Calculated properties

When barium hexafluoroplatinate (No. 166) is calculated with r2SCAN shifted to the HSE06 gap, the RI (long-wavelength limit) is 1.66, the high-frequency dielectric constant ε∞ is 2.74, the n(589 nm) is 1.67, the long-wavelength refractive-index anisotropy is 0.054, the double refraction for 589 nm light is 0.057 and the νd is 52.

We ran r2SCAN+U shifted to the HSE06 gap on CoCaSrF6 (No. 163) and found that its RI (long-wavelength limit) is 1.44, its high-frequency dielectric constant ε∞ is 2.08, its n(589 nm) is 1.45, its long-wavelength refractive-index anisotropy is 0.019, its double refraction for 589 nm light is 0.020 and its νd is 88.